First-principles data

| crystal | space group | case | method | remark | result |
|---|---|---|---|---|---|
| Y2Sc3AgSe8 | R3m | - | DD-RSH-CAM+SOC | - | calculated VBM–CBM gap 2.6 eV |
| RbMgBi | P4/nmm | - | DFT-PBEsol | - | calculated direct band gap 0.426 eV |
| MgHg2ZnSe4 | R3m | - | DFT-r2SCAN | - | E_form -0.7 eV atom⁻¹ |
| BeCdSe2 | Cm | -1.5% equibiaxial strain in (010) | DFT-HSE06 | - | calculated direct band gap 2.657 eV |
| Y2Ni2Si | Immm | - | DFT (LDA) | doubtful: it includes the strain energy of another functional's geometry | E_form -0.7 eV atom⁻¹ |
| ScInN2 | I41/amd | - | DFT-PBEsol | - | bulk modulus B0 194 GPa |
| ZrAgAl2 | P4/mmm | - | SCAN | doubtful: it includes the strain energy of another functional's geometry | E_form -0.4 eV atom⁻¹ |
| VTi2Se4Te2 | C2/m | - | rVV10 | - | softest optical mode frequency at q = 0 (negative if unstable) 88.97 1/cm |